Simulation summary

- TiN(111), with a full layer of NH in the places of the next N, surface N atom (bonded to H and 3 Ti, and to Hf of the adsorbate; donating an H bond to F; level with the adsorbate-free surface's top heavy atom; one of 3 alike) beside intact adsorbed HfF4, coverage 1.08 per nm²: r2SCAN+rVV10 (remark: an idealized termination) bond length N-H 1.03 Å, shortest bond length N-Ti 2.05 Å, longest bond length N-Ti 2.12 Å, bond length N-Hf (to the adsorbate) 2.36 Å, hydrogen-bond length from H to its acceptor (donated to F) 1.86 Å
- hydroxylated rutile SnO2(110), with 4.7 terminal OH and 4.7 bridging OH per nm², N atom (in C2H8NOSn; bonded to H, 2 C and Sn; donating an H bond to O) of the adsorbed product of the step (O)2Sn(NMe2)2* + H2O → (O)2Sn(NMe2)(OH)* + HNMe2 (earlier: Sn(NMe2)4 binds at O-H and loses NMe2 as HNMe2, then the grafted group loses NMe2 as HNMe2 to another O-H), coverage 0.78 per nm²: r2SCAN+rVV10 (remark: one NMe2 had taken a further hydrogen beforehand, which the equation doesn't show; the product may have lower forms) bond length N-H 1.03 Å, bond length N-C 1.48 Å, bond length N-Sn 2.23 Å, hydrogen-bond length from H to its acceptor (donated to O) 1.73 Å, height above the adsorbate-free surface's top heavy atom 1.6 Å